{"formula": "sodium trifluoroberyllate", "sg": "P-1", "xc": "r2SCAN+rVV10", "static relative permittivity": 4.1}
{"formula": "Na4Al3Si3O12Cl", "sg": "P63", "xc": "r2SCAN", "static relative permittivity": 4.5, "expt.": "Na4Al3Si3O12Cl (sodalite, P-43n): static permittivity = 6.8"}